* NH₂-covered α-cristobalite SiO₂(101) (coverage 4.9 nm⁻²), reaction N-H* + BCl3 → N-BCl2* + HCl (first ligand exchange), cell area 1.63 nm²: transition-state theory on rev-vdW-DF2//r2SCAN+rVV10 (remark: r2SCAN+rVV10 missed its lab check on barriers; the products lie above the transition state; the surface is metastable, as it has a lower form) base-10 logarithm of the forward reaction rate constant (s⁻¹) from the adsorbed complex at 100 °C 4.9, base-10 logarithm of the forward reaction rate constant (s⁻¹) from the adsorbed complex at 200 °C 6.6, base-10 logarithm of the forward reaction rate constant (s⁻¹) from the adsorbed complex at 300 °C 7.7, base-10 logarithm of the forward reaction rate constant (s⁻¹) from the adsorbed complex at 400 °C 8.5